DFT results

At the r2SCAN meta-GGA level, MoTi$_{4}$Se$_{4}$ [I4/m, tetragonal] shows a real dielectric function ε$_{1}$(633 nm) of 1.3 and an imaginary part of the dielectric function at 633 nm of 19.
At the r2SCAN meta-GGA level, ZnRhMg$_{2}$Sr [P4/mmm, tetragonal] shows a real dielectric function ε$_{1}$(633 nm) of 3.6 and an imaginary part of the dielectric function at 633 nm of 11.